Simulation summary

gas-phase reaction of TiF4 with HN(CH3)2 to form Ti(N(CH3)2)F3 by proton transfer and HF elimination; ωB97X-D3(BJ); distance between the Ti and F atoms of the reacting bond in the first reactant 1.74 Å; Mayer bond index for the Ti-F bond that reacts in the first reactant 0.98; first reactant's Hirshfeld charge on titanium 0.84 e; R_H–N (reacting bond in reactant 2) 1.01 Å; Mayer bond order of the reacting H-N bond in the second reactant 0.98